formula	system	theory	remark	result
a Ga dangling bond (backed by three N) with Mg in place of the Ga near the interface of Si3N4 on the polar faces of GaN	0.6 Å into the GaN from interface 1, the Ga face, (0001), of GaN against Si3N4	HSE06	one site in one model	net spin moment of the cell at charge -1 1 Bohr magnetons; nearest-neighbor distance of the Mg atom, to N, charge state -1 2.037 Å; intrinsic atomic orbital (IAO) partial charge of Mg in charge state -1 1.57 e; maximum Hirshfeld spin moment on a single atom (Si), charge state -1 0.38 Bohr magnetons
reaction Ni(CH2CHCH2)(Cp)* + O* → Ni(Cp)* + CH2CHCH2O* on Ni(111)	-	optB88-vdW//rev-vdW-DF2	the same calculation in rev-vdW-DF2 missed its lab check; the path may rise further; only an estimate, as no saddle converged	activation barrier with respect to the separately adsorbed reactants 0.40 eV